{"formula": "Hf6Sc9As2N10", "sg": "Cm, monoclinic", "case": "close pair", "xc": "BEEF-vdW", "remark": "doubtful: it includes the strain energy of another functional's geometry", "E(pair) − E(isolated defects) [eV]": -1.419}